{"formula": "(101) surface of α-cristobalite SiO2 with 4.9 Q³ silanols/nm²", "case": "band of the antisymmetric N-C stretch of CH3 bonded to N (mixed with the rock of CH3 bonded to N; 3 modes per cell) at the reacting site after the step Hf-O-H* + Zr(NMe2)4 → Hf-O-Zr(NMe2)3* + HNMe2 (earlier: HfCl4 binds at O-H and loses Cl as HCl, then H2O replaces the grafted group's Cl with OH, releasing HCl (three times)), simulation cell of 1.6 nm²", "xc": "r2SCAN+rVV10", "remark": "not checked against measurements; the product may have lower forms", "IR intensity per cell from the dynamic dipole normal to the surface [km/mol]": 30}